Simulation summary

According to r2SCAN meta-GGA, the (131) surface of LaAgSi2 (Cmcm) has a surface formation energy of 1.00 J m⁻².

At the r2SCAN meta-GGA level, the (40$\bar{3}$) facet of ScLu$_{15}$O$_{16}$Se$_{8}$ (#8) shows a surface formation energy of 0.75 J m⁻².